DFT results

Within RPBE//r2SCAN+rVV10, the reaction C8H20NSi* + H2 → SiMe2(nBu)(NMe2) + H* at a full inhibitor layer of butyl(dimethylamino)dimethylsilane (bound by SiMe2(nBu)(NMe2) → SiC8H20N* + ½ H2; 2.0 per nm²) on clean tungsten (110) surface (1.48 nm² cell) (remark: r2SCAN+rVV10 missed its lab check on layers' densities and losses) is found to have a reaction energy before product desorption, relative to the separated reactants of -0.49 eV, a net reaction energy with reactants and products at infinite separation of -2.27 eV and a by-product desorption energy of -1.78 eV.

The reaction Hf(NEtMe)4 → HfC12H32N4(H)* (in which the surface's O-H bond parts, with what it took from the surface in brackets; Hf(NEtMe)4 = tetrakis(ethylmethylamido)hafnium) at a full inhibitor layer of ethanol (bound by EtOH + OH* → C2H5O* + H2O; 5.9 per nm²), less one molecule per cell, on amorphous HfO2 with 6.7 OH per nm² (1.19 nm² cell, gas at 10 Pa) was studied in transition-state theory on ωB97M-V//r2SCAN+rVV10 (remark: not checked against measurements; a product has no bond to the surface, and might desorb; an unconfirmed saddle; crowded by its periodic images; one patch of a glass that a learned potential made; the product can fall back, so it assumes a further step that takes 1 s; with estimated vibrations), where its log10 of the net turnover frequency in s⁻¹ at 150 °C, neglecting competing reactions equals -13.6, its log10 of the net turnover frequency in s⁻¹ at 250 °C, neglecting competing reactions equals -14.5 and its log10 of the net turnover frequency in s⁻¹ at 350 °C, neglecting competing reactions equals -15.2.

MoCl5 adsorbed on a full inhibitor layer of 1,3-diisopropylimidazol-2-ylidene (bound by IiPr → C9H15N2* + ½ H2; 1.7 per nm²), less one molecule per cell, on pristine (100) surface of TiN (1.78 nm² cell) was studied in transition-state theory on optB88-vdW//r2SCAN+rVV10 (remark: not checked against measurements; its electronic state is in doubt; with estimated vibrations), where its Arrhenius activation energy Ea,des for desorption of the intact molecule, T = 400 °C equals 6.01 eV, its decadic logarithm of the molecular desorption rate constant in s⁻¹ at 250 °C equals -38.6, its decadic logarithm of the molecular desorption rate constant in s⁻¹ at 400 °C equals -25.7 and its decadic logarithm of the molecular desorption rate constant in s⁻¹ at 550 °C equals -17.5.

The reaction Ru(tmm)(CO)3 → Ru(tmm)(CO)2* + CO (Ru(tmm)(CO)3 = tricarbonyl(trimethylenemethane)ruthenium) at a full inhibitor layer of (dimethylamino)trimethylsilane (bound by SiMe3(NMe2) + H* → SiC3H9* + C2H7N; 3.4 per nm²) on OH/H-terminated Si(100)-(2×1) (one of each per dimer, all OH on the same side of the dimer row) (1.18 nm² cell) was studied in r2SCAN+rVV10 (remark: not checked against measurements; a surface atom is drawn up, over an unknown barrier; from a constrained structure, not a true saddle; its electronic state is in doubt; other bonds change too), where its TS energy relative to separated reactants equals 5.42 eV, its transition-state energy relative to the adsorbed state equals 5.82 eV and its inhibitor-induced shift in transition-state energy (inhibited minus uninhibited surface, each at its best site) equals 4.26 eV.

The reaction HfCl4 → HfCl3* + Cl* at a full inhibitor layer of phenylphosphonic acid (bound by PhPO3H2 → PC6H6O3* + ½ H2; 4.7 per nm²), less one molecule per cell, on clean copper (111) surface (1.48 nm² cell) was studied in rev-vdW-DF2//r2SCAN+rVV10 (remark: not checked against measurements; the inhibitors move aside, over an unknown barrier), where its reaction energy before product desorption, relative to the separated reactants equals -1.63 eV.

Within transition-state theory on rev-vdW-DF2//r2SCAN+rVV10, the reaction Hacac → C5H8O2* (in which its C bonds to the surface's N; Hacac = acetylacetone (enol)) on bare TaN(100), cubic phase, distorted (1.54 nm² cell, gas at 10 Pa) (remark: this method missed its lab check on sticking probabilities; a structure isn't fully relaxed; its electronic state is in doubt; the ideal slab's distortion is peculiar to this cell; the product can fall back, so it assumes a further step that takes 1 s; with estimated vibrations) is found to have a log10 of the net turnover frequency in s⁻¹ at 150 °C, neglecting competing reactions of -13.4, a log10 of the net turnover frequency in s⁻¹ at 250 °C, neglecting competing reactions of -10.9, a log10 of the net turnover frequency in s⁻¹ at 350 °C, neglecting competing reactions of -9.1 and a log10 of the net turnover frequency in s⁻¹ at 450 °C, neglecting competing reactions of -7.9.

Within HSE06-D3(BJ)//r2SCAN+rVV10, the reaction O-H* + Ru(tmm)(CO)3 → O-Ru(CO)3(tmm·H)* (Ru(tmm)(CO)3 = tricarbonyl(trimethylenemethane)ruthenium) on hydroxylated rutile SnO2(110) (4.7 terminal and 4.7 bridging OH per nm²) (1.29 nm² cell) (remark: not checked against measurements; other bonds change too; sensitive to the slab's thickness) is found to have a reaction energy before product desorption, relative to the separated reactants of -0.32 eV.

H2O adsorbed on a full inhibitor layer of 1-octanethiol (bound by OctSH → C8H17S* + ½ H2; 5.7 per nm²) on clean ruthenium (0001) surface (1.57 nm² cell, gas at 10 Pa) was studied in transition-state theory on r2SCAN+rVV10 (remark: this method missed its lab check on layers' densities and losses), where its base-10 logarithm of the equilibrium fractional coverage of the intact adsorbate at 250 °C, without reactions equals -8.7.

Within transition-state theory on optB88-vdW//r2SCAN+rVV10, the reaction O-[C3H9Si]* + Ni(dmap)2 → O-Ni(dmap)* + [C3H9Si]dmap (Ni(dmap)2 = bis(1-dimethylamino-2-propoxo)nickel) at a full inhibitor layer of (dimethylamino)trimethylsilane (bound by SiMe3(NMe2) + H* → SiC3H9* + C2H7N; 2.8 per nm²) on amorphous SiO2 surface bearing 4.1 OH groups per nm² (1.45 nm² cell, gas at 10 Pa) (remark: not checked against measurements; a higher saddle may lie on the way; crowded by its periodic images; one patch of a glass that a learned potential made; the slab has a lower form; with estimated vibrations) is found to have a log10 of the net turnover frequency in s⁻¹ at 150 °C, neglecting competing reactions of -28.1, a log10 of the net turnover frequency in s⁻¹ at 250 °C, neglecting competing reactions of -23.8 and a log10 of the net turnover frequency in s⁻¹ at 350 °C, neglecting competing reactions of -20.8.

Within transition-state theory on HSE06-D3(BJ)//r2SCAN+rVV10, the reaction Ir(MeCp)(chd) → Ir(MeCp)* + chd (Ir(MeCp)(chd) = (1,3-cyclohexadiene)(methylcyclopentadienyl)iridium) on a-Si3N4 with 4.3 NH2/nm² and 4.3 NH/nm² (1.16 nm² cell, gas at 10 Pa) (remark: r2SCAN+rVV10 missed its lab check on sticking probabilities; a higher saddle may lie on the way; a lower path may exist; its edge-sharing tetrahedra may be unusually reactive; one patch of a glass that a learned potential made; the saddle covers only part of the step; the slab has a lower form; with estimated vibrations) is found to have a log10 of the net turnover frequency in s⁻¹ at 150 °C, neglecting competing reactions of -29.3, a log10 of the net turnover frequency in s⁻¹ at 250 °C, neglecting competing reactions of -24.2, a log10 of the net turnover frequency in s⁻¹ at 350 °C, neglecting competing reactions of -20.6 and a log10 of the net turnover frequency in s⁻¹ at 450 °C, neglecting competing reactions of -18.1.

Within r2SCAN+rVV10, the reaction Mo(NtBu)2(NMe2)2 → C12H29MoN4* + H* (by C-H scission; Mo(NtBu)2(NMe2)2 = bis(tert-butylimido)bis(dimethylamido)molybdenum) on disordered RuO2 layer on Ru(0001), with 3.8 OH per nm² (a model of ruthenium's native oxide) (1.57 nm² cell) (remark: this method missed its lab check on barriers; includes a change of the surface's moments; one patch of a glass that a learned potential made) is found to have a transition-state energy relative to the adsorbed state of 1.08 eV.

The reaction Mo(MeCp)(CO)(NO)* + H2 → MoH(CO)(NO)* + MeCpH on amorphous MoO3 with 4.1 OH per nm² (a model of molybdenum's native oxide), carrying the product of Mo(MeCp)(CO)2(NO) → Mo(MeCp)(CO)(NO)* + CO (1.46 nm² cell) was studied in r2SCAN+rVV10 (remark: not checked against measurements; a higher saddle may lie on the way; a lower path may exist; a spin crossing wasn't calculated; one patch of a glass that a learned potential made; the precursor's own reaction is doubtful), where its transition-state energy relative to the adsorbed state equals 1.68 eV and its TS energy relative to separated reactants equals 1.58 eV.

The reaction [C6H6N]* + HfCl4 → Cl* + [C6H6N]HfCl3 at a full inhibitor layer of aniline (bound by aniline + OH* → C6H6N* + H2O; 4.9 per nm²) on hydroxylated wurtzite ZnO(0001), with 5.6 bridging OH per nm² (1.44 nm² cell, gas at 10 Pa) was studied in transition-state theory on r2SCAN+rVV10 (remark: not checked against measurements; from a constrained structure, not a true saddle; the polar slab has an unscreened field; with estimated vibrations), where its log10 of the frequency factor for reaction of the adsorbed molecule in s⁻¹ at 250 °C equals 11.6.

The reaction Mo(CO)6 → Mo(CO)5* + CO at a full inhibitor layer of trimethoxy(phenyl)silane (bound by SiPh(OMe)3 + H* → SiC8H11O2* + CH4O; 1.8 per nm²), less one molecule per cell, on amorphous Al2O3 surface bearing 7.2 OH groups per nm² (1.11 nm² cell, gas at 10 Pa) was studied in transition-state theory on ωB97M-V//r2SCAN+rVV10 (remark: not checked against measurements; one patch of a glass that a learned potential made; the slab has a lower form; with estimated vibrations), where its log10 of the net turnover frequency in s⁻¹ at 150 °C, neglecting competing reactions equals -5.2, its log10 of the net turnover frequency in s⁻¹ at 250 °C, neglecting competing reactions equals -4.3 and its log10 of the net turnover frequency in s⁻¹ at 350 °C, neglecting competing reactions equals -3.6.

The reaction O-H* + Hf(NMe2)4 → O-Hf(NMe2)3* + HNMe2 (Hf(NMe2)4 = tetrakis(dimethylamido)hafnium) at a full inhibitor layer of ethanol (bound by EtOH + OH* → C2H5O* + H2O; 5.7 per nm²), less one molecule per cell, on wurtzite-type CoO(0001) surface with a bridging OH coverage of 5.7 nm⁻² (model of the native oxide of Co) (1.40 nm² cell, gas at 10 Pa) was studied in transition-state theory on HSE06-D3(BJ)//r2SCAN+rVV10 (remark: not checked against measurements; with estimated vibrations), where its log10 of the net turnover frequency in s⁻¹ at 150 °C, neglecting competing reactions equals -18.2, its log10 of the net turnover frequency in s⁻¹ at 250 °C, neglecting competing reactions equals -15.7 and its log10 of the net turnover frequency in s⁻¹ at 350 °C, neglecting competing reactions equals -14.1.

Within optB88-vdW//r2SCAN+rVV10, the reaction [C4H9S]* + Hf(NMe2)4 → NMe2* + [C4H9S]Hf(NMe2)3 (Hf(NMe2)4 = tetrakis(dimethylamido)hafnium) at a full inhibitor layer of butanethiol (bound by BuSH → C4H9S* + H*; 4.4 per nm²) on clean NiSi(010) (Pnma setting, b the shortest axis) (1.13 nm² cell) (remark: not checked against measurements; from a constrained structure, not a true saddle; the slab has a lower form) is found to have a TS energy relative to separated reactants of 3.31 eV.

MoO2Cl2 adsorbed on GaN(0001) surface terminated by OH on three quarters of the top Ga and by H2O on the remaining quarter (1.05 nm² cell) was studied in HSE06-D3(BJ)//r2SCAN+rVV10 (remark: not checked against measurements; includes a rearrangement of the surface; the polar slab has an unscreened field; the slab has a lower form), where its adsorption energy for molecular (undissociated) adsorption, negative if favorable equals -1.64 eV.

The reaction MoF6 → MoF5* + F* (with one of the surface's O pulled off it and onto the Mo) on amorphous InGaZnO4 surface bearing 6.9 OH groups per nm² (1.16 nm² cell) was studied in r2SCAN+rVV10 (remark: this method missed its lab check on barriers; an approximate top, which may be no true saddle; one patch of a glass that a learned potential made; other bonds change too; the saddle covers only part of the step; the saddle may be that of another motion; the slab has a lower form), where its TS energy relative to separated reactants equals -2.16 eV.

Within r2SCAN+rVV10, H2 adsorbed on a full inhibitor layer of methanesulfonic acid (bound by MeSO3H → CH3SO3* + ½ H2; 5.9 per nm²) on bare Mo(110) (1.54 nm² cell) is found to have a d_min(H_molecule–Mo_surface) of 1.91 angstrom, a largest adsorption-induced H–H bond stretch in the molecule of 9 % and a sum of the Bader net atomic charges over the adsorbed molecule of -0.02 e.

The reaction MoO2Br* + H2 → MoHO2* + HBr on non-crystalline TiO2 with 4.1 OH nm⁻², on which O-H* + MoO2Br2 → O-MoO2Br* + HBr has taken place (1.46 nm² cell) was studied in optB88-vdW//r2SCAN+rVV10 (remark: not checked against measurements; one patch of a glass that a learned potential made; the precursor's own reaction is doubtful), where its transition-state energy relative to the adsorbed state equals 1.25 eV, its TS energy relative to separated reactants equals 1.13 eV, its reaction energy before product desorption, relative to the separated reactants equals 0.78 eV, its net reaction energy with reactants and products at infinite separation equals 1.25 eV and its by-product desorption energy equals 0.46 eV.